Calculated properties

HSE06 predicts that CuGa₁₁Se₃₀ in P1, triclinic has a calculated band gap of 0.68 eV.
r²SCAN+rVV10 predicts that SrSn₂As₂ in R-3m, rhombohedral has a total magnetic moment per atom of 0.00 μ_B/atom.
r²SCANh predicts that Zn16Ti5Ge3O32 in C2/m (no spin) has a formation energy from the elements of -2.14 eV atom⁻¹.
r2SCAN gives Tm₂Co₃Si₅ in C2/c, monoclinic a G-modulus of 95 GPa and a Young modulus of 236 GPa.
HSE06 gives Nd3FeO6 in Cmc21 a formation energy from the elements of -3.08 eV atom⁻¹.
r2SCAN predicts that a (10-1)-oriented Ca₇MgV₈O₁₆ surface in C2/m, monoclinic has an E_surf of 1.78 J/m^2.
r2SCAN predicts that manganese dissolved at low concentration in Ti₅N₂ in C2/c, monoclinic has a dilute heat of solution of Mn of 0.93 eV, an E_sol(Mn) at the solubility limit of 1.17 eV and a V(cell with one Mn solute) − V(pristine cell) of -3.2 Å3.
r²SCAN+rVV10 predicts that a (30-31)-oriented Nd₃AgSiS₇ surface in P6₃, hexagonal (remark: perhaps lowered by a distortion) has an E_surf of 0.89 J/m^2.